Simulation summary

We ran r2SCAN+rVV10 shifted to the HSE06 gap on C<sub>15</sub>H<sub>15</sub>ClCuN<sub>3</sub> (space group Cmc2<sub>1</sub>, no. 36) and found that its n (E ∥ a, λ = 589 nm) is 1.80, its b-axis refractive index at 589 nm is 1.80 and its real part of the refractive index for E ∥ c at 589 nm is 1.82. When Au<sub>5</sub>FePd<sub>6</sub> (space group Cmmm, no. 65) is calculated with r²SCAN, the absolute value of the spin moment μ<sub>S</sub> at the Fe site (SOC included) is 3.64 μ_B, the absolute value of the spin moment μ<sub>S</sub> at the Pd site (SOC included) is 0.17 μ_B and the net spin moment with SOC is 4.66 μB per formula unit. When C<sub>12</sub>H<sub>12</sub>F<sub>6</sub>N<sub>2</sub>O<sub>4</sub>Si (space group P2<sub>1</sub>/c, no. 14) is calculated with r2SCAN+rVV10, the nearest-neighbour bond length d(Si–F) is 1.68 Å. When Fr3KCd2F9 (space group P-3m1) is calculated with HSE06, the max. abs. magnetic moment per F atom (within atomic spheres) is 0.11 μ_B and the max. abs. magnetic moment per Cd atom (within atomic spheres) is 0.10 μ_B.